At the r²SCAN+rVV10 level, a single Ta adatom on bare CoSi2(111), ending in a Si-Co-Si trilayer shows a shortest adatom–Si bond length at the global-minimum site of 2.48 angstrom, an adsorption height at the most stable site, measured from the clean surface's topmost atom of 0.87 angstrom, a Bader charge at the most stable site of 1.01 e and an abs(μ_spin) on the adatom (Hirshfeld, lowest site) of 0.00 μB.